We ran TASK on r2SCAN+rVV10 geometries on the TiN/o-ZrO2/TiN stack in short circuit ((001)-oriented Pca2_1 film, Ti-terminated (111) electrodes) (8 cation planes thick, rock-salt TiN strained to fit the film, abrupt single-domain model, polarization counted from cubic fluorite, with 1/2 F added for each outermost cation at its top interface) (remark: not checked against measurements; a band edge is near the Fermi level in r2SCAN+rVV10, so carriers may spill into the film; electrons in the film probably pin an interface's barrier; such voltages were far off in lab checks, mostly with the wrong sign) and found that its built-in potential V_bi (n-type Schottky barrier at the top electrode minus that at the bottom, at D = 0) is 0.40 V.

We ran RPBE//rev-vdW-DF2 on the surface reaction ZrBr4* + AlH2* → AlH2Br* + ZrBr3* on Al-terminated D0_23-ZrAl3(110) and found that its activation energy relative to the separately adsorbed reactants is 0.42 eV.

We ran DFT (r2SCAN) on a free-standing 1.07 nm thick (001) film of TiSi2 (space group Cmcm) (6 atomic layers, 300 K, current along [100], by projection on atomic spheres) and found that its relative contribution of atomic layer 1 from the top (titanium and silicon) to the ballistic conductance is 18.5 %, its relative contribution of atomic layer 2 from the top (titanium and silicon) to the ballistic conductance is 15.3 % and its relative contribution of atomic layer 3 from the top (titanium and silicon) to the ballistic conductance is 16.2 %.

When the ligand transfer F* + Zn(CH3)2 → CH3* + ZnF(CH3), which hands CH3 to a top Al atom (originally bonded to 6 F) on 6-coordinate surface site on α-AlF3(01-12) (1.92 nm² supercell) is calculated with ωB97M-V//r2SCAN+rVV10 (remark: not checked against measurements), the ΔE of the deepest bound state found vs. the separated reactants is -1.58 eV and the reaction energy from the most strongly bound state found to the separated products is 2.54 eV.

We ran B2GP-PLYP-D3(BJ)//ωB97X-D3(BJ) on gaseous Mn(NH2)(CO)3 (name: amidotricarbonylmanganese) (remark: not checked against measurements) and found that its IE_v is 9.00 eV.

We ran DD-r2SCAN on platinum on the germanium site (Pt_{Ge}) in rutile GeO2 (space group P4_2/mnm) (ground-state structure at each charge state q) (remark: the supercell may bias an open shell's anisotropy; not checked against measurements) and found that its P_min (q = +1, E_F at VBM), lowest principal value of the elastic dipole tensor P_ij (P > 0 for expansion) is 5.0 eV, its intermediate principal value of the elastic dipole tensor (positive = expansive) for charge state +1, Fermi level at the VBM is 6.8 eV and its most positive principal value of the elastic dipole tensor for charge state +1, Fermi level pinned at the VBM (positive for an expansive defect) is 14.8 eV.

When the acid dissociation equilibrium [Ce(C2H7O7P2)(H2O)7]³⁺ ⇌ [Ce(C2H6O7P2)(H2O)7]²⁺ + H⁺ in water (ligand, in any protonation state: 1-hydroxyethane-1,1-diphosphonate) is calculated with ωB97M-V/SMD//B3LYP-D4 with 12 explicit outer waters (remark: this method missed its lab check; the method's mean absolute error on like measurements is 1.6 log units), the dissociation constant (pKa, 25 °C) is -4.6 and the standard molar Gibbs energy of reaction at 25 °C is -26.4 kJ mol⁻¹.

When the 40 In atoms in a-In–Ga–Zn–O with cation ratio In:Ga:Zn = 5:1:3 (quenched structure 5, no defects) is calculated with HSE06 on r2SCAN geometries (remark: such values missed their lab check, which had only other elements; a learned potential made the glass), the site-averaged absolute value of C_Q for ¹¹⁵In (all In sites) is 217 MHz, the ¹¹⁵In QCC C_Q (mean magnitude over the 19 atoms with an oxygen coordination number of 5) is 255 MHz and the ¹¹⁵In QCC C_Q (mean magnitude over the 19 atoms with an oxygen coordination number of 6) is 183 MHz.

We ran hybrid DFT (HSE06) on hafnium on the aluminum site neighboring silicon on the aluminum site (Hf_{Al}–Si_{Al}) in 2H-AlN (ground-state structure at each charge state q) (remark: not checked against measurements) and found that its (1+/0) level relative to the valence band maximum is 4.63 eV, its rate of change with pressure of E_T − E_V for the (+1/0) level is 15 meV/GPa and its pressure derivative of the (+1/0) level depth below the conduction-band minimum is 28 meV/GPa.

We ran r2SCAN+rVV10 on rev-vdW-DF2 geometries on an ordered monolayer of the carboxylic acid C11H5F17O2 (R-COOH → RCOO* + ½ H2, R = 1H,1H,2H,2H-perfluorodecyl) on bare Au(111) surface (coverage 3.43 molecules nm⁻², 1 per surface cell) (remark: this kind of calculation missed its lab check; such changes were mostly too negative; without the herringbone reconstruction) and found that its work function shift ΔΦ on coating is 1.18 eV.

We ran RPBE//rev-vdW-DF2 on Al(N(CH3)2)3 adsorbed on Al/Ni-terminated NiAl(110) precovered with 3.0 (Cp) per nm² (1.64 nm² cell) (remark: the same calculation in rev-vdW-DF2 missed its lab check on clean surfaces) and found that its adsorption energy E_ads (negative = bound) is 0.52 eV.

We ran r2SCAN ΔSCF on r2SCAN+rVV10 geometries on a Si atom (in ClH2Si; bonded to 2 H and Cl, and to O of the surface) of reacted SiH2Cl2 (split into ClH2Si (on Cu and O) and Cl (on Cu)) on pristine Cu2O (111) facet (at a coverage of 0.81/nm²) (remark: not checked against measurements; another termination may be more stable; the surface is metastable, as it has a lower form; includes a rearrangement of the slab; other products may be lower; less sure, as electrons probably drifted into a level that the hole pulls down) and found that its Si 2p3/2 core-level shift relative to Si bonded to 2 H and 2 Cl in gas-phase SiH2Cl2 is -1.46 eV and its final-state contribution to the Si 2p3/2 core-level shift relative to Si bonded to 2 H and 2 Cl in gas-phase SiH2Cl2 is -1.91 eV.

When an O atom (bonded to 3 In and 1 Zn at 1.96 to 2.24 Å) in a-In–Ga–Zn–O with cation ratio In:Ga:Zn = 1:2:1 (quenched structure 5, no defects) is calculated with DFT (r2SCAN) (remark: such values missed their lab check; a learned potential made the glass), the ¹⁷O C_Q is -2.06 MHz and the EFG asymmetry parameter η is 0.83.

When cubic BN (F-43m) doped with Ge on 1.56% of the N sites (1.3×10²¹ cm⁻³) (non-SOC calculation, ordered array of charge-neutral dopants, undoped r2SCAN cell parameters, dopant point group 3m) is calculated with TASK on r2SCAN geometries (remark: not checked against measurements; another form is close in energy, and other methods may prefer it), the theoretical mean energy of the lowest minority-spin impurity band in the gap above the valence band edge is 1.94 eV, the theoretical lowest minority-spin in-gap impurity band, lower edge relative to the valence band maximum is 1.75 eV, the theoretical E_IB,top − E_VBM for the lowest minority-spin in-gap impurity band is 2.19 eV, the filling fraction of the lowest-lying minority-spin impurity band within the gap is 100 %, the fraction on Ge of the lowest minority-spin impurity band in the gap is 35 % and the percentage of the lowest-energy minority-spin dopant-induced gap band residing on atoms next to germanium is 27 %.

We ran DD-r2SCAN on iron on the hafnium site (Fe_{Hf}) in hafnon (HfSiO4) (total magnetic moment 6 μB for q = 0 and 5 μB for q = -1) (remark: the spin is unsure; from an extrapolated curve; such barriers missed their lab check, and real ones can be far lower) and found that its classical activation energy for hole capture at charge -1, from the CC diagram is 0.00 eV and its ΔE_b for h⁺ capture (Marcus), initial charge state -1 is 0.00 eV.

When Ge solute atom at the Σ3 (112) symmetric tilt grain boundary about [1-10] in fcc Rh (one segregated atom for every 0.71 nm² of boundary) is calculated with DFT-PBEsol (remark: the same calculation in r2SCAN missed its lab check), the impurity segregation energy from substitutional solution in bulk rhodium, energetically most favourable site (negative if bound) is -0.35 eV.

When P21/c HfO2 with N substituting on 3.12% of anion sites, charge-balanced by O vacancies at 1.56% site concentration (in-plane lattice fixed to that of the (001)-oriented polar phase under 0% biaxial strain, own lowest-energy orientation, Hf32O61N2 supercell) is calculated with DFT (LDA) (remark: not checked against measurements), the average low-frequency dielectric constant at constant strain is 17.4, the static permittivity normal to the film at fixed strain, with its long axis along the film's normal and its twofold axis in the film's plane is 14.9, the mean electronic dielectric constant is 5.08, the lowest principal static dielectric constant at constant strain is 14.6, the intermediate principal static κ at fixed strain is 18.6 and the largest principal static dielectric constant at fixed strain is 19.0.

When a single W adatom on W(110) with Au in a quarter of its top layer is calculated with RPBE (remark: the same calculation in r2SCAN+rVV10 missed its lab check on metal adatoms; the added element's arrangement is assumed), the adatom binding energy relative to the free atom (negative = bound) is -6.369 eV.

When interstitial O near SiO2 on Si-strained Si0.75Ge0.25(001) (7.0 Å into the Si0.75Ge0.25 from interface 2, bonded to 2 Si at charge 0, Fermi level at the VBM of Si0.75Ge0.25, against O2 molecules) is calculated with hybrid DFT (HSE06) (remark: one site in one model; not converged with the cell's size; not checked against measurements), the formation energy of the 0 charge state is -2.72 eV.

We ran DFT (r2SCAN) on a Ga atom (bonded to 4 O; 1.73 Å from the defect) at an O vacancy (charge +2; the missing O was bonded to 2 Ga and 1 Zn; nearest metals Ga at 1.7 Å, Ga at 2.0 Å, Zn at 2.3 Å, Ga at 2.6 Å and Ga at 2.7 Å) in non-crystalline Ga-Zn oxide of metal composition Ga:Zn = 1:1 (remark: such values missed their lab check; a learned potential made the glass) and found that its ⁷¹Ga NMR quadrupolar coupling parameter C_Q is 16.4 MHz and its EFG asymmetry parameter η is 0.83.

We ran DD-PBE0 on HSE06 geometries on calcium on the hafnium site neighboring an interstitial copper atom (Ca_{Hf}–Cu_{i}) in monoclinic HfO2 (space group P2_1/c) (charge 0, spin 1/2, about C1 symmetry, nucleus: O with 1 Cu at 1.94 Å and 3 Hf at 2.15 to 2.21 Å, 1.94 Å from the atom with the most spin) and found that its ¹⁷O A_iso is -41.2 MHz, its ¹⁷O anisotropic HFCC A_aniso (A∥ = A_iso + 2A_aniso) is -15.8 MHz, its nuclear quadrupole coupling constant of ¹⁷O is -3.14 MHz and its local spin population from Voronoi analysis is 0.087 electrons.

We ran r2SCAN+rVV10 on the TiN/o-Hf0.5Zr0.5O2/TiN stack in short circuit ((001)-oriented Pca2_1 film, Ti-terminated (111) electrodes) (8 cation planes thick, ordered alloy, rock-salt TiN strained to fit the film, abrupt single-domain model, polarization counted from cubic fluorite, with W in place of all the outermost cations and 1 O added for each outermost cation at its top interface, polarized away from the top interface, planes counted from the interface that the polarization points away from) (remark: not checked against measurements; the film became distorted at an interface) and found that its out-of-plane polar displacement of cations relative to anions in cation layer 7 is 0.13 angstrom.

When Ta on Al's site in alpha-Al2O3 (space group R-3c) (charge -3, spin 1/2, about C1 symmetry, nucleus: Al with 4 O at 1.80 to 2.12 Å, 2.67 Å from the atom with the most spin) is calculated with DD-PBE0 on HSE06 geometries (remark: this charge is never the stable one), the ²⁷Al nuclear quadrupole coupling constant (NQCC) is 9.20 MHz and the local spin population from Voronoi analysis is 0.040 electrons.

We ran rev-vdW-DF2//r2SCAN+rVV10 on the reaction F(g) → F(surface) on initially bare Ru(10-10), after adsorbing 26.2 F per nm² (0.92 nm² cell) (remark: r2SCAN+rVV10 missed its lab check; a rebuilt layer, which a real surface needn't reach; its electronic state is in doubt; r2SCAN+rVV10's magnetism here may be an artefact) and found that its mean reaction energy between zero coverage and this coverage is -3.60 eV.

When an N atom (in C6H14N; bonded to 2 C, and to 2 Cu of the surface) of the adsorbed product of the step SiH3(NiPr2) → SiH3* + NiPr2* on bare Cu(111) (coverage 1.14 per nm²) is calculated with r2SCAN ΔSCF on r2SCAN+rVV10 geometries (remark: its lab check passed, but had no case like this; the product may have lower forms), the N 1s BE (vs. E_F, one-point calibration to experiment) is 397.28 eV.

When a Zn atom (bonded to 3 O; to 4 O without the defect; 1.77 Å from the defect) at an O vacancy (charge 0; the missing O was bonded to 4 Zn; nearest metals Zn at 1.6 Å, Zn at 1.8 Å, Zn at 1.9 Å, Zn at 2.1 Å and Zn at 3.5 Å) in amorphous In-Zn oxide (In:Zn = 1:3) is calculated with LAK on r2SCAN geometries (remark: such values missed their lab check; a learned potential made the glass), the nuclear quadrupole coupling constant C_Q of ⁶⁷Zn is 12.7 MHz.

We ran r2SCAN ΔSCF on r2SCAN+rVV10 geometries on a C atom (in CH3; bonded to 3 H, and to Ga of the surface) of reacted AlMe3 (split into C2H6Al (on Ga and O) and CH3 (on Ga)) on bare (010) face of beta-Ga2O3 (at a coverage of 0.73/nm²) (remark: its lab check passed, but had no case like this; the surface is metastable, as it has a lower form; other products may be lower) and found that its binding energy E_b of the carbon 1s level with respect to the vacuum level of the surface without adsorbates (calibrated to one measured line) is 289.27 eV.

When SiH(NMe2)3 adsorbed on 4H-SiC(0001), with one H on each top Si atom (adsorbed without dissociation, 1.02/nm²) is calculated with r2SCAN+rVV10, the shortest non-bonded adsorbate H to surface H distance is 2.28 angstrom.

When HNMe2 adsorbed on Ge(111), with one H on each top Ge atom (adsorbed without dissociation, 0.80/nm²) is calculated with HSE06-D3//r2SCAN+rVV10 (remark: not checked against measurements), the adsorption energy (negative if bound) is -0.32 eV.

When Ga on In's site next to a vacancy of In in bixbyite In2O3 (space group Ia-3) (on the In site with 6 O neighbours at a mean 2.19 Å and the In site with 6 O neighbours at a mean 2.19 Å, net spin 1 μB at charge -2 and 0 μB at charge -3, in a metastable form at charge -3) is calculated with DFT (r2SCAN) (remark: one charge is never the lowest (negative U); the host also self-traps holes; such energies were too low in their lab check), the photon energy of vertical emission on hole capture at charge -3, if radiative is 0.91 eV.

When the gas-phase formation of RuH2Cl2 and SiH3Cl from RuHCl3 and SiH4 via ligand exchange is calculated with PBE0-D3(BJ)//ωB97X-D3(BJ) (remark: not checked against measurements; a ground state's spin is unsure; spin-contaminated), the enthalpy of the singlet transition state relative to the separated reactants at 298 K is -4.5 kJ mol⁻¹.

When the reaction O-H* + SiI4 → O-SiI3* + HI (first ligand exchange) on amorphous SiO2 with 4.1 × 10¹⁴ OH groups/cm² (cell area 1.45 nm²) is calculated with r2SCAN+rVV10 (remark: this method missed its lab check on barriers; one patch of a glass that a learned potential made), the transition-state energy above the adsorbed reactants is 1.21 eV, the relative energy of the TS (separated reactants = 0) is 0.42 eV, the reverse activation barrier E_a,r with respect to the adsorbed products is 1.20 eV and the overall barrier E_b (biggest climb from any state to a downstream state, up to and including desorption) is 1.21 eV.